| Formula | Space group | Theory | Result |
|---|---|---|---|
| TiPtGa2 | Cmcm | r2SCAN | mean Bader charge (Ti) 1.42 e; mean Bader charge (Pt) -1.67 e; mean Bader charge (Ga) 0.13 e |
| monoclinic Co$_{2}$Sc$_{2}$Si$_{2}$C | #12 | r2SCAN | mean Bader charge (Sc) 1.62 e; mean Bader charge (Co) -0.45 e; mean Bader charge (Si) -0.50 e; mean Bader charge (C) -1.34 e |
| monoclinic In$_{2}$Au$_{4}$Ca$_{3}$ | #12 | r2SCAN | mean Bader charge (Ca) 1.44 e; mean Bader charge (Au) -1.15 e; mean Bader charge (In) 0.14 e |
| orthorhombic Mo$_{14}$VZr | #65 | r2SCAN | mean Bader charge (Zr) 1.15 e; mean Bader charge (V) 0.70 e; mean Bader charge (Mo) -0.13 e |
| YRh2Pt3 | Cmmm | r2SCAN | mean Bader charge (Y) 1.94 e; mean Bader charge (Rh) -0.12 e; mean Bader charge (Pt) -0.56 e |
| orthorhombic Zn$_{6}$Co$_{5}$Mn | #71 | r2SCAN | mean Bader charge (Mn) 0.46 e; mean Bader charge (Co) -0.10 e; mean Bader charge (Zn) 0.01 e |
| KBiP2Se6 | P2_1, No. 4 | r2SCAN+rVV10 | mean Bader charge (K) 0.82 e; mean Bader charge (Bi) 1.22 e; mean Bader charge (P) 0.41 e; mean Bader charge (Se) -0.48 e |
| orthorhombic Ni$_{2}$MgSr$_{2}$ | #71 | r2SCAN | mean Bader charge (Sr) 1.17 e; mean Bader charge (Mg) 0.91 e; mean Bader charge (Ni) -1.63 e |
| orthorhombic Sc$_{4}$LaSe$_{6}$ | #63 | r2SCAN | mean Bader charge (La) 1.80 e; mean Bader charge (Sc) 1.65 e; mean Bader charge (Se) -1.40 e |
| orthorhombic C$_{8}$H$_{13}$NO$_{5}$S | #36 | r2SCAN+rVV10 | mean Bader charge (C) 0.57 e; mean Bader charge (H) 0.10 e; mean Bader charge (O) -1.22 e; mean Bader charge (N) -1.09 e; mean Bader charge (S) 1.33 e |
| monoclinic Al$_{2}$CaI$_{8}$ | #12 | r2SCAN+rVV10 | mean Bader charge (Ca) 1.52 e; mean Bader charge (Al) 2.19 e; mean Bader charge (I) -0.74 e |
| cubic ZnRh$_{2}$Mg | #225 | r2SCAN | mean Bader charge (Mg) 1.59 e; mean Bader charge (Rh) -0.96 e; mean Bader charge (Zn) 0.33 e |
| tetragonal RuMo$_{3}$V$_{2}$ | #141 | r2SCAN | mean Bader charge (V) 0.76 e; mean Bader charge (Mo) -0.14 e; mean Bader charge (Ru) -1.10 e |
| ScMnCu4Ga2 | P4/mmm | r2SCAN | mean Bader charge (Sc) 1.50 e; mean Bader charge (Mn) 0.70 e; mean Bader charge (Cu) -0.47 e; mean Bader charge (Ga) -0.16 e |
| monoclinic C$_{10}$H$_{8}$Br$_{2}$Cl$_{2}$CuN$_{2}$ | #14 | r2SCAN+rVV10 | mean Bader charge (N) -1.32 e; mean Bader charge (H) 0.12 e; mean Bader charge (Cu) 0.96 e; mean Bader charge (C) 0.23 e; mean Bader charge (Br) -0.57 e; mean Bader charge (Cl) -0.22 e |
| orthorhombic NiZr$_{3}$Ge$_{2}$ | #62 | r2SCAN | mean Bader charge (Zr) 1.39 e; mean Bader charge (Ni) -1.05 e; mean Bader charge (Ge) -1.56 e |
| monoclinic cobalt pyrovanadate | #14 | r2SCAN+U | mean Bader charge (Co) 1.50 e; mean Bader charge (V) 2.28 e; mean Bader charge (O) -1.08 e |
| monoclinic BiGdSr$_{2}$O$_{6}$ | #14 | r2SCAN | mean Bader charge (Sr) 1.62 e; mean Bader charge (Gd) 2.13 e; mean Bader charge (Bi) 2.58 e; mean Bader charge (O) -1.33 e |
| orthorhombic LaSeO$_{3}$Cl | #62 | r2SCAN | mean Bader charge (La) 2.26 e; mean Bader charge (Se) 2.11 e; mean Bader charge (Cl) -0.76 e; mean Bader charge (O) -1.20 e |
| TiNb3Cr8 | P3m1 | r2SCAN | mean Bader charge (Ti) 1.33 e; mean Bader charge (Nb) 0.75 e; mean Bader charge (Cr) -0.45 e |
| orthorhombic ZnScLa$_{2}$ | #44 | r2SCAN | mean Bader charge (La) 0.54 e; mean Bader charge (Sc) 0.50 e; mean Bader charge (Zn) -1.57 e |
| ZnMnP2O7 | P-1 | r2SCAN+U | mean Bader charge (Zn) 1.45 e; mean Bader charge (Mn) 1.61 e; mean Bader charge (P) 3.88 e; mean Bader charge (O) -1.55 e |
| cubic Sn$_{2}$Ca$_{6}$NH | #225 | r2SCAN | mean Bader charge (Ca) 1.33 e; mean Bader charge (Sn) -2.56 e; mean Bader charge (N) -2.02 e; mean Bader charge (H) -0.85 e |
| KAu3SeS | P3m1 | r2SCAN+rVV10 | mean Bader charge (K) 0.86 e; mean Bader charge (Au) -0.01 e; mean Bader charge (Se) -0.33 e; mean Bader charge (S) -0.48 e |